First-principles data

Calculations on a surface Al atom (bonded to 3 N, and to N of the adsorbate; level with the adsorbate-free surface's top heavy atom) beside intact adsorbed SiH3(NiPr2) on clean AlN(10-10) slab (surface coverage 1.08 nm⁻²) with PBEsol ΔSCF on r2SCAN+rVV10 geometries (remark: its lab check passed, but had no case like this; at best metastable, as a reacted form is lower) yield an Al 2p3/2 relative binding energy (substrate line set to zero) of 0.50 eV. Calculations on the removal of one surface atom as SnBr4(g) on initially bare rutile SnO2(110), after replacing 3.1 O per nm² by 2 Br each (1.29 nm² cell) with r2SCAN+rVV10 (remark: not checked against measurements; an upper bound; sensitive to the slab's thickness) yield an energy required for removal at the least strongly held site found, any ligands being taken from the surface of 4.49 eV.